We ran r2SCAN+U shifted to the HSE06 gap on Ca₂FeB₂O₆ (space group P1̄) and found that its absorption threshold for vertical transitions at α = 1 μm⁻¹ is 4.98 eV, its computed absorption onset relative to the band gap is 1.10 eV, its absorption threshold for vertical transitions at α = 10 μm⁻¹ is 5.91 eV, its absorption coefficient at 589 nm from direct transitions is 0.00 per μm and its photovoltaic efficiency limit of a 0.5 μm film from direct optical transitions is 0.0 %. We ran r2SCAN+rVV10 shifted to the HSE06 gap on SrGeS₃ (space group C2/m) and found that its absorption threshold for vertical transitions at α = 1 μm⁻¹ is 3.41 eV, its computed absorption onset relative to the band gap is 0.43 eV, its absorption threshold for vertical transitions at α = 10 μm⁻¹ is 3.95 eV, its absorption coefficient at 589 nm from direct transitions is 0.00 per μm and its photovoltaic efficiency limit of a 0.5 μm film from direct optical transitions is 1.5 %. We ran r2SCAN+U shifted to the HSE06 gap on PaAlMnO₅ (space group C2/c) and found that its absorption threshold for vertical transitions at α = 1 μm⁻¹ is 3.46 eV, its computed absorption onset relative to the band gap is 0.13 eV, its absorption threshold for vertical transitions at α = 10 μm⁻¹ is 3.60 eV, its absorption coefficient at 589 nm from direct transitions is 0.00 per μm and its photovoltaic efficiency limit of a 0.5 μm film from direct optical transitions is 1.4 %. We ran r2SCAN shifted to the HSE06 gap on K₂TiB₂O₆ (space group R3̄m) and found that its absorption threshold for vertical transitions at α = 1 μm⁻¹ is 4.36 eV, its computed absorption onset relative to the band gap is 0.75 eV, its absorption threshold for vertical transitions at α = 10 μm⁻¹ is 4.62 eV, its absorption coefficient at 589 nm from direct transitions is 0.00 per μm and its photovoltaic efficiency limit of a 0.5 μm film from direct optical transitions is 0.0 %. We ran r2SCAN shifted to the HSE06 gap on Mg₂B₂O₅ (space group P1) and found that its absorption threshold for vertical transitions at α = 1 μm⁻¹ is 7.26 eV, its computed absorption onset relative to the band gap is 0.74 eV, its absorption threshold for vertical transitions at α = 10 μm⁻¹ is 8.53 eV, its absorption coefficient at 589 nm from direct transitions is 0.00 per μm and its photovoltaic efficiency limit of a 0.5 μm film from direct optical transitions is 0.0 %. When MnMgBaF₇ (space group P2₁/c) is calculated with r2SCAN+U shifted to the HSE06 gap, the absorption threshold for vertical transitions at α = 1 μm⁻¹ is 3.74 eV, the computed absorption onset relative to the band gap is 0.14 eV, the absorption threshold for vertical transitions at α = 10 μm⁻¹ is 6.74 eV, the absorption coefficient at 589 nm from direct transitions is 0.00 per μm and the photovoltaic efficiency limit of a 0.5 μm film from direct optical transitions is 0.4 %. We ran r2SCAN shifted to the HSE06 gap on KNO₂ (space group P2₁/c) and found that its absorption threshold for vertical transitions at α = 1 μm⁻¹ is 4.59 eV, its computed absorption onset relative to the band gap is 0.10 eV, its absorption threshold for vertical transitions at α = 10 μm⁻¹ is 6.67 eV, its absorption coefficient at 589 nm from direct transitions is 0.00 per μm and its photovoltaic efficiency limit of a 0.5 μm film from direct optical transitions is 0.0 %. When Na₂CuSe₂O₈ (space group P1̄) is calculated with r2SCAN shifted to the HSE06 gap, the absorption threshold for vertical transitions at α = 1 μm⁻¹ is 4.79 eV, the computed absorption onset relative to the band gap is 0.63 eV, the absorption threshold for vertical transitions at α = 10 μm⁻¹ is 5.31 eV, the absorption coefficient at 589 nm from direct transitions is 0.00 per μm and the photovoltaic efficiency limit of a 0.5 μm film from direct optical transitions is 0.0 %. When C₆H₁₄N₄O₂ (space group C2/c) is calculated with r2SCAN+rVV10 shifted to the HSE06 gap, the absorption threshold for vertical transitions at α = 1 μm⁻¹ is 6.82 eV, the computed absorption onset relative to the band gap is 0.13 eV, the absorption threshold for vertical transitions at α = 10 μm⁻¹ is 6.94 eV, the absorption coefficient at 589 nm from direct transitions is 0.00 per μm and the photovoltaic efficiency limit of a 0.5 μm film from direct optical transitions is 0.0 %. We ran r2SCAN+U shifted to the HSE06 gap on CrO₅P (space group Pnma) and found that its absorption threshold for vertical transitions at α = 1 μm⁻¹ is 3.54 eV, its computed absorption onset relative to the band gap is 0.33 eV, its absorption threshold for vertical transitions at α = 10 μm⁻¹ is 3.99 eV, its absorption coefficient at 589 nm from direct transitions is 0.00 per μm and its photovoltaic efficiency limit of a 0.5 μm film from direct optical transitions is 1.2 %. When PbV2O6 (space group C2/m) is calculated with r2SCAN+rVV10 shifted to the HSE06 gap, the absorption threshold for vertical transitions at α = 1 μm⁻¹ is 3.40 eV, the computed absorption onset relative to the band gap is 0.04 eV, the absorption threshold for vertical transitions at α = 10 μm⁻¹ is 3.44 eV, the absorption coefficient at 589 nm from direct transitions is 0.00 per μm and the photovoltaic efficiency limit of a 0.5 μm film from direct optical transitions is 1.7 %. We ran r2SCAN shifted to the HSE06 gap on PbRaF₆ (space group R3̄) and found that its absorption threshold for vertical transitions at α = 1 μm⁻¹ is 5.54 eV, its computed absorption onset relative to the band gap is 0.17 eV, its absorption threshold for vertical transitions at α = 10 μm⁻¹ is 5.99 eV, its absorption coefficient at 589 nm from direct transitions is 0.00 per μm and its photovoltaic efficiency limit of a 0.5 μm film from direct optical transitions is 0.0 %.